Relaxed structures from a DFT study of WCl5 adsorbed on hydroxylated bixbyite Y2O3(111), with 3.1 bridging OH per nm²

They can include metastable forms and reference structures, such as a clean host or a free molecule. Learned potentials proposed many of the starting structures, and made any amorphous part.

A slab (Cl5H12O78WY48, net moment 1 μB), relaxed in r2SCAN+rVV10 with the first 49 atoms held:
144
Lattice="14.9658 0 0 -7.4829 12.9608 0 0 0 32" pbc="T T F"
H -1.825 3.313 5.002
H 5.525 9.718 5.001
H -3.696 12.884 5
H 0.259 6.599 5.153
H -1.896 9.438 5.152
H 1.629 9.884 5.155
O -1.912 3.443 5.949
O 5.454 9.578 5.948
O -3.539 12.895 5.947
O 0.044 6.606 6.089
O -1.782 9.615 6.089
O 1.737 9.692 6.09
O 3.625 6.319 6.573
O -3.821 6.657 6.573
O 0.195 12.936 6.573
O 10.947 0.073 6.771
O 9.253 3.142 6.771
O 2.075 3.438 6.77
O 5.58 3.372 6.772
O 7.615 6.438 6.772
O 9.425 9.44 6.77
Y -1.958 5.545 7.085
Y 3.656 8.487 7.086
Y -1.699 11.879 7.085
Y 3.739 2.058 7.239
Y 7.326 2.067 7.162
Y 11.31 2.204 7.24
Y 9.509 5.306 7.162
Y 5.612 5.577 7.162
Y 7.397 8.688 7.24
Y 1.765 5.472 7.426
Y -0.001 8.637 7.362
Y -3.624 8.691 7.426
Y 1.857 11.748 7.427
Y 0.221 2.395 7.503
Y -5.519 11.567 7.505
Y 5.295 11.95 7.504
O 1.839 0.818 7.775
O 13.335 1.179 7.775
O 7.274 10.954 7.776
O 5.481 0.798 8.087
O 11.531 4.343 8.086
O -0.264 4.528 8.118
O 5.435 7.81 8.087
O 3.69 10.464 8.118
O -3.429 10.92 8.118
O -1.657 7.545 8.301
O 1.773 7.75 8.301
O -0.12 10.617 8.302
O 7.569 2.325 9.305
O 5.698 5.243 9.307
O 9.172 5.39 9.304
O 11.034 1.933 9.476
O 3.633 2.446 9.478
O 7.777 8.583 9.467
O -4.037 8.598 9.638
O 2 12.153 9.641
O 0.23 2.161 9.74
O 2.036 5.158 9.651
O -5.731 11.672 9.733
O 5.503 12.083 9.735
Y 2.102 0.933 10.1
Y 13.096 1.333 10.089
Y 7.252 10.663 10.108
Y 5.614 1.345 10.188
Y 10.987 4.19 10.186
Y 5.834 7.425 10.185
Y 0.014 4.344 10.34
Y -3.729 10.775 10.336
Y 3.723 10.791 10.336
Y 7.473 4.318 10.364
Y 9.128 1.219 10.481
Y 3.967 4.445 10.492
Y 1.879 7.301 10.548
Y 9.33 7.296 10.453
Y -2.104 7.684 10.536
Y 0.23 10.945 10.531
O -0.221 6.505 10.928
O 1.976 9.507 10.937
O -1.739 9.883 10.922
O 4.022 0.007 10.99
O 12.936 3.47 11.019
O 5.492 9.465 11.001
O 7.196 0.089 11.166
O 11.304 6.184 11.2
O 3.949 6.707 11.181
O 5.771 3.237 11.394
O 9.274 3.4 11.387
O 7.389 6.338 11.379
O 13.2 0.867 12.348
O 1.622 1.085 12.327
O 7.627 10.975 12.342
O 9.448 7.863 12.546
O -4.021 10.627 12.549
O 3.758 11.139 12.54
O 9.547 0.855 12.579
O 0.226 4.179 12.609
O 3.395 4.3 12.586
O 0.219 10.713 12.767
O 1.641 7.423 12.893
O -1.883 7.757 12.862
Y -1.726 3.014 13.156
Y -0.2 6.324 13.202
Y 2.145 9.67 13.215
Y 5.62 9.865 13.207
Y -1.904 10.017 13.193
Y -3.854 12.865 13.195
Y 7.492 12.919 13.302
Y 3.719 6.458 13.421
Y 11.105 6.681 13.393
Y 0.094 12.924 13.41
Y 1.965 3.004 13.533
Y 9.363 3.064 13.535
Y 5.447 3.325 13.549
Y 7.623 6.582 13.536
Y 11.292 0.128 13.597
Y 9.174 9.734 13.593
O 4.017 8.583 13.832
O -1.932 12.161 13.817
O 7.357 2.222 13.899
O 9.39 5.287 13.907
O 5.724 5.501 13.875
O 3.824 1.934 14.024
O -2.199 5.108 14.027
O 11.38 2.325 14.08
O 7.271 8.675 14.072
O -0.042 1.987 14.539
O 5.741 11.894 14.557
O -5.693 11.976 14.559
O -4.033 8.643 14.714
O 2.021 12.028 14.679
H -2.239 5.03 14.987
Cl 2.068 5.098 15.306
H -0.195 2.067 15.484
H 5.828 11.694 15.494
H -5.554 12.152 15.494
O -0.601 6.726 15.598
H -3.734 8.682 15.629
Cl -0.095 9.7 15.563
H 1.879 11.77 15.594
W -0.367 7.726 16.959
Cl 1.805 8.117 17.568
Cl -2.336 8.699 17.678
Cl -0.558 6.178 18.656

A slab (Cl5H12O78WY48, net moment 1 μB), relaxed in r2SCAN+rVV10 with the first 49 atoms held:
144
Lattice="14.9658 0 0 -7.4829 12.9608 0 0 0 32" pbc="T T F"
H -1.825 3.313 5.002
H 5.525 9.718 5.001
H -3.696 12.884 5
H 0.259 6.599 5.153
H -1.896 9.438 5.152
H 1.629 9.884 5.155
O -1.912 3.443 5.949
O 5.454 9.578 5.948
O -3.539 12.895 5.947
O 0.044 6.606 6.089
O -1.782 9.615 6.089
O 1.737 9.692 6.09
O 3.625 6.319 6.573
O -3.821 6.657 6.573
O 0.195 12.936 6.573
O 10.947 0.073 6.771
O 9.253 3.142 6.771
O 2.075 3.438 6.77
O 5.58 3.372 6.772
O 7.615 6.438 6.772
O 9.425 9.44 6.77
Y -1.958 5.545 7.085
Y 3.656 8.487 7.086
Y -1.699 11.879 7.085
Y 3.739 2.058 7.239
Y 7.326 2.067 7.162
Y 11.31 2.204 7.24
Y 9.509 5.306 7.162
Y 5.612 5.577 7.162
Y 7.397 8.688 7.24
Y 1.765 5.472 7.426
Y -0.001 8.637 7.362
Y -3.624 8.691 7.426
Y 1.857 11.748 7.427
Y 0.221 2.395 7.503
Y -5.519 11.567 7.505
Y 5.295 11.95 7.504
O 1.839 0.818 7.775
O 13.335 1.179 7.775
O 7.274 10.954 7.776
O 5.481 0.798 8.087
O 11.531 4.343 8.086
O -0.264 4.528 8.118
O 5.435 7.81 8.087
O 3.69 10.464 8.118
O -3.429 10.92 8.118
O -1.657 7.545 8.301
O 1.773 7.75 8.301
O -0.12 10.617 8.302
O 7.569 2.325 9.304
O 5.697 5.242 9.307
O 9.172 5.389 9.303
O 11.034 1.933 9.475
O 3.633 2.446 9.478
O 7.777 8.583 9.467
O -4.037 8.598 9.638
O 2 12.153 9.641
O 0.23 2.161 9.739
O 2.036 5.158 9.65
O -5.731 11.672 9.733
O 5.503 12.083 9.735
Y 2.102 0.933 10.1
Y 13.097 1.333 10.089
Y 7.252 10.663 10.108
Y 5.613 1.345 10.189
Y 10.987 4.19 10.186
Y 5.834 7.425 10.185
Y 0.014 4.344 10.34
Y -3.729 10.774 10.337
Y 3.723 10.79 10.336
Y 7.473 4.318 10.364
Y 9.128 1.22 10.481
Y 3.967 4.444 10.492
Y 1.879 7.301 10.548
Y 9.329 7.296 10.453
Y -2.104 7.684 10.536
Y 0.23 10.945 10.531
O -0.222 6.505 10.927
O 1.976 9.506 10.937
O -1.738 9.883 10.921
O 4.023 0.007 10.991
O 12.936 3.47 11.019
O 5.492 9.465 11.001
O 7.196 0.089 11.165
O 11.305 6.184 11.2
O 3.949 6.707 11.181
O 5.771 3.237 11.394
O 9.274 3.4 11.387
O 7.389 6.338 11.378
O 13.2 0.866 12.348
O 1.623 1.085 12.327
O 7.626 10.975 12.341
O 9.448 7.863 12.544
O 3.757 11.139 12.54
O 9.548 0.855 12.578
O 0.227 4.178 12.608
O 3.395 4.3 12.587
O -4.019 10.625 12.551
O 0.221 10.713 12.766
O 1.641 7.422 12.892
O -1.883 7.758 12.862
Y -1.726 3.014 13.156
Y -0.2 6.323 13.202
Y 2.145 9.668 13.215
Y 5.62 9.864 13.207
Y -1.9 10.017 13.192
Y -3.853 12.864 13.196
Y 7.492 12.919 13.302
Y 3.719 6.458 13.421
Y 11.104 6.681 13.394
Y 0.095 12.925 13.41
Y 1.965 3.004 13.533
Y 9.363 3.064 13.535
Y 5.447 3.325 13.549
Y 7.623 6.582 13.536
Y 11.293 0.127 13.597
Y 9.174 9.732 13.593
O 4.017 8.583 13.832
O -1.93 12.161 13.818
O 7.357 2.222 13.898
O 9.39 5.286 13.905
O 5.724 5.501 13.875
O 3.824 1.933 14.024
O -2.199 5.107 14.025
O 11.381 2.325 14.079
O 7.271 8.674 14.071
O -0.042 1.986 14.538
O 5.742 11.894 14.557
O -5.693 11.975 14.559
O -4.046 8.634 14.718
O 2.021 12.032 14.68
H -2.24 5.028 14.985
Cl 2.061 5.102 15.304
H -0.195 2.065 15.484
H 5.83 11.694 15.494
H -5.554 12.151 15.494
O -0.602 6.731 15.591
H -3.747 8.678 15.634
Cl -0.076 9.7 15.564
H 1.879 11.771 15.594
W -0.373 7.725 16.957
Cl 1.795 8.095 17.59
Cl -2.339 8.714 17.665
Cl -0.594 6.169 18.643
